Calculated properties

At the MACE-MPA-0 (machine-learned potential) level, Pd2HgNiO4 (space group C2/m) (remark: without LO-TO splitting) shows a top zone-centre optical mode of 558 cm^-1.
According to PET-OMat-S (machine-learned potential), WReO6 (space group P4/mmm) (remark: without LO-TO splitting) has a top zone-centre optical mode of 884 cm^-1.
According to PET-MAD-S 1.6 (machine-learned potential), RbCd2AsS (space group I-4m2) (remark: without LO-TO splitting) has a top zone-centre optical mode of 316 cm^-1.
According to r2SCAN, KLiTe2 (space group P63/mmc) (at 1.5 GPa) (remark: without LO-TO splitting) has a top zone-centre optical mode of 209 cm^-1.
At the Stillinger-Weber (force field) level, Zn2SeTe (space group P3m1) (+2% biaxial strain in the (0001) plane) (remark: without LO-TO splitting) shows a top zone-centre optical mode of 306 cm^-1.
At the PET-OMat-S (machine-learned potential) level, Ir2TlSi2 (space group P-3m1) (remark: without LO-TO splitting) shows a top zone-centre optical mode of 387 cm^-1.
According to non-SCC DFTB+LJ (tight binding), a 2D sheet of molybdenum disulfide (uniaxial ε = +0.75% along the shortest lattice translation) (remark: without LO-TO splitting) has a top zone-centre optical mode of 725 cm^-1.
At the PBEsol level, ScHfCu2 (space group P4/mmm) (+0.5% [100] uniaxial strain) (remark: without LO-TO splitting) shows a top zone-centre optical mode of 220 cm^-1.